| formula | space group | system | method | remark | electron effective mass [electron masses] | observed |
|---|---|---|---|---|---|---|
| lanthanum niobium oxide La₃NbO₇ | Cmcm, No. 63 | +1.2% [100] uniaxial strain | DFT (PBEsol) | doubtful | 1.49 | - |
| zinc-blende SiGe | F-43m | -0.75% biaxial strain in the (001) plane | DFT (PBE) | - | 0.27 | - |
| I1 Li1 O6 Pb2 | Fm-3m, No. 225 | (111)-plane biaxial strain: +3% | TPSS | - | 0.82 | - |
| Cd6 S1 Se1 Te4 | P3, No. 143 | [1-100] axis strained by +2.4%, remaining dimensions unchanged | DFT (PBE) | - | 0.06 | - |
| ordered Sn₀.₅Si₀.₅O₂ | R-3m, No. 166 | - | DFT (PBE) | - | 0.53 | - |
| thallium sodium silver oxide TlNa₂AgO₂ | I4mm, No. 107 | - | DFT (PBE) | - | 1.02 | - |
| natrite (sodium carbonate) | - | ε_biax = +3.6% in the (100) plane, all other strains zero | r2SCAN meta-GGA | - | 0.61 | - |
| ordered Cd₀.₅Hg₀.₅S | Cm, No. 8 | [100] axis strained by +1%, remaining dimensions unchanged | GLLB-SC | - | 0.09 | - |
| ordered Cd₀.₆Zn₀.₄S₀.₆Se₀.₄ | R3m, No. 160 | [1-100] axis strained by -4.5%, remaining dimensions unchanged | DFT (PBEsol) | - | 0.11 | - |
| Bi2FeAlO6 | Pmm2 | -1% biaxial strain in the (001) plane | rev-vdW-DF2 | not the ground state; doubtful | 2.21 | - |
| SnGeSi2O8 | Cmmm | -0.8% biaxial strain in the (001) plane | DFT (PBE) | - | 0.29 | - |
| ordered Ba₀.₅Ca₀.₅Hf₀.₅Zr₀.₅O₃ | Pmmm, No. 47 | - | DFT (PBEsol) | - | 0.48 | - |
| monoclinic indium monoselenide | - | - | DFT-LDA | - | 0.19 | InSe (phase not stated): electron mass 0.143 m_e |
| tungsten trioxide | P-42₁m, No. 113 | (001)-plane biaxial strain: +2.4% | BLYP | - | 0.47 | unstrained WO3 (P21/c): electron mass 0.9 m_e (298 K, approximate value) |
| strontium calcium zirconium oxide Sr₂CaZr₂O₇ | I4mm, No. 107 | - | vdW-DF-cx | - | 0.52 | - |
| ScSbSeTe2 | - | sheet | DFT (PBE) | doubtful | 0.30 | - |
| Ag1 Au1 Bi1 K4 Sb1 | Cm, No. 8 | - | DFT (PBEsol) | - | 0.34 | - |
| CsAsI4 | Cmmm | - | r2SCAN meta-GGA | doubtful | 0.50 | - |
| zirconium tungsten oxide ZrWO₅ | I4mm, No. 107 | same cell size and shape as TiWO₅ | r2SCAN meta-GGA | - | 0.45 | - |
| Al3 B1 N2 P2 | Pm, No. 6 | - | DFT-LDA | - | 0.36 | - |
| Bi4 I1 O4 P1 | C2/m, No. 12 | (001)-plane biaxial strain: +1.5% | DFT (PBEsol) | doubtful: the gap is so narrow that the bands may be inverted | 0.13 | - |
| ordered Cd₀.₅Zn₀.₅Te | R3m, No. 160 | - | GLLB-SC | - | 0.08 | - |
| ordered YIn₀.₅Ga₀.₅O₃ | P-6m2, No. 187 | (0001)-plane biaxial strain: +2% | DFT (PBEsol) | - | 0.37 | - |
| rubidium calcium chloride Rb₃Ca₂Cl₇ | I4/mmm, No. 139 | (110)-plane biaxial strain: +2% | DFT (PBEsol) | - | 0.44 | - |